{"compound": "Ag2 Ca1 O4", "space_group": "I4₁/a, No. 88", "method": "r2SCAN meta-GGA", "formation energy from the elements [eV/atom]": -1.1}
{"compound": "Co1 La2 Ni1 O6", "space_group": "R-3, No. 148", "method": "r2SCAN meta-GGA", "formation energy from the elements [eV/atom]": -2.5}
{"compound": "F5 O1 Sb1 V1", "space_group": "I4mm, No. 107", "method": "r²SCAN+U", "formation energy from the elements [eV/atom]": -2.6}
{"compound": "KNaTa2O6", "space_group": "Fm-3m", "method": "r2SCAN meta-GGA", "formation energy from the elements [eV/atom]": -2.9}